{"formula": "AlGa₂InO₆", "sg": "Cm, #8", "xc": "r²SCAN", "remark": "doubtful: the cell and its end members may not have kept one structure", "energy of mixing from Ga3AlO6 and In3AlO6 in the Cm structure [meV/atom]": -11.77}